compound	symmetry	functional	ΔEg (smallest vertical gap minus band gap, HSE06 with SOC) [eV]	Eg(HSE06) − Eg(HSE06+SOC) [eV]
MgCd2ZnTe4	I-4	HSE06 with spin-orbit coupling	0.00	0.30
Ca2Hf7O16	R-3	HSE06 with spin-orbit coupling	0.03	0.00
KMgAs	P4/nmm	HSE06 with spin-orbit coupling	0.04	0.09